Calculated properties

Compound, Symmetry, Functional, Remark, ΔE (vs. Pna21 phase) [meV per atom]
fluorite-type silicon dioxide, Fm-3m, r2SCAN meta-GGA, doubtful: it includes the strain energy of another functional's geometry, 1299
Sc2O3, C2/m, DFT (PBEsol), -, -13.84
trigonal zinc germanium nitride, P3m1, DFT (PBEsol), -, 199.7
rhombohedral magnesium silicon nitride, R-3m, r2SCAN meta-GGA, doubtful: it includes the strain energy of another functional's geometry, 297.3